formula; case; theory; remark; result
AsH3 adsorbed on bare Si0.5Ge0.5(100), with buckled dimers (p(2×2)); coverage 0.82 per nm², intact; r2SCAN+rVV10; "one random arrangement of the alloy; at best metastable, as a reacted form is lower in r2SCAN+rVV10"; "substrate deformation energy E_def,sub 0.17 eV; adsorbate strain energy (distortion/interaction analysis) 0.17 eV; interaction energy between the deformed adsorbate and the deformed surface -1.32 eV; adsorption energy contribution from nonlocal vdW correlation -0.18 eV; adsorption-induced change in zero-point energy 0.06 eV; highest normal-mode wavenumber of the adsorbate in the harmonic approximation 2267 cm-1"
Si(OEt)4 adsorbed on bare β-Si3N4(0001); coverage 0.67 per nm², intact; r2SCAN+rVV10; "partly dissociated, with a bond stretched by over 18%; the surface is metastable, as it has a lower form"; "substrate deformation energy E_def,sub 1.19 eV; adsorbate strain energy (distortion/interaction analysis) 5.03 eV; interaction energy between the deformed adsorbate and the deformed surface -11.69 eV; adsorption energy contribution from nonlocal vdW correlation -0.91 eV"
CO2 on clean Al(111); adsorbed without dissociation, 0.91/nm²; r2SCAN+rVV10; at best metastable, as a reacted form is lower in r2SCAN+rVV10; "substrate deformation energy E_def,sub 0.35 eV; adsorbate strain energy (distortion/interaction analysis) 3.96 eV; interaction energy between the deformed adsorbate and the deformed surface -4.90 eV; adsorption energy contribution from nonlocal vdW correlation -0.16 eV; adsorption-induced change in zero-point energy -0.01 eV; highest normal-mode wavenumber of the adsorbate in the harmonic approximation 1306 cm-1"
MoO2Cl2 on zinc-blende ZnS(110) covered by one H2S per top-layer Zn, one third dissociated to SH + H; adsorbed without dissociation, 0.82/nm²; r2SCAN+rVV10; -; "substrate deformation energy E_def,sub 0.21 eV; adsorbate strain energy (distortion/interaction analysis) 0.69 eV; interaction energy between the deformed adsorbate and the deformed surface -1.73 eV; adsorption energy contribution from nonlocal vdW correlation -0.34 eV; adsorption-induced change in zero-point energy 0.02 eV; highest normal-mode wavenumber of the adsorbate in the harmonic approximation 1007 cm-1"
WF6 on GaN(10-10) with every surface Ga bonded to one F and every surface N bonded to one H; adsorbed without dissociation, 1.01/nm²; r2SCAN+rVV10; -; "substrate deformation energy E_def,sub 0.01 eV; adsorbate strain energy (distortion/interaction analysis) 0.03 eV; interaction energy between the deformed adsorbate and the deformed surface -0.54 eV; adsorption energy contribution from nonlocal vdW correlation -0.27 eV"